{"formula": "ScInAlGaO6", "sg": "R3", "xc": "PW91", "remark": "doubtful: it includes the strain energy of another functional's geometry", "enthalpy of mixing ΔH_mix from the R3 end members ScInGa2O6 and ScInAl2O6 [meV per atom]": -0.391}